Computed values

Task: estimate the r2SCAN+rVV10 result for magnesium selenide (Mg$_{6}$Se$_{7}$) (P$\bar{3}$m1, #164).
Answer: ΔE$_{f}$ -1.3 eV atom⁻¹

Task: estimate the DFT-r2SCAN result for intermetallic LaRu$_{2}$Sn$_{2}$ (P4/nmm, #129).
Answer: net magnetic moment μ 0.0 μB/atom

Task: estimate the DFT-r2SCAN result for lanthanum yttrium carbide (La$_{2}$YC$_{2}$) (P$\bar{3}$m1, #164).
Answer: compression modulus 43 GPa

As measured, Dy2O3 (Ia-3) has a shear modulus of 64.4 GPa (Mn2O3 type, polycrystal, 298 K, resonance) and a Young's modulus of 170 GPa (nonporous).
Q: What does DFT-r2SCAN give for cubic Dy$_{2}$O$_{3}$?
A: The rigidity modulus is 68 GPa and the Young's modulus (Y) is 177 GPa.

Q: What does DFT-r2SCAN give for thallium tantalum oxide (TlTaO$_{3}$) (C2/m, #12)?
A: The calculated density is 8.62 g/cc, the formation energy with respect to competing phases is 17 meV atom⁻¹ and the cohesive energy is 6.15 eV atom⁻¹.

Q: What does DFT-r2SCAN give for the (110) surface of BeSiP$_{2}$ (Pna2$_{1}$, #33) (remark: may be polar)?
A: The E$_{surf}$ is 1.3 J m-2.

Task: estimate the r2SCAN+rVV10, from the Fermi surface result for Sc6OsTe2 (P-62m).
Answer: ⟨ω$_{p}$⟩ 1.73 eV

Q: What does DFT-r2SCAN give for the (010) surface of OsSi$_{2}$S$_{2}$ (P2$_{1}$/c, #14)?
A: The valence band maximum below the vacuum level is 5.2 eV.